DFT results

a single Au adatom at an A step (with a square microfacet) of Ti(0001) by transition-state theory on RPBE with PBEsol's prefactor (remark: the same calculation in r2SCAN+rVV10 missed its lab check on barriers) => ledge-diffusion hop rate per path along the step bottom at 25 °C 6.6e+07 s⁻¹, ledge-diffusion hop rate per path along the step bottom at 100 °C 5e+08 s⁻¹, ledge-diffusion hop rate per path along the step bottom at 250 °C 5.1e+09 s⁻¹, ledge-diffusion hop rate per path along the step bottom at 400 °C 1.8e+10 s⁻¹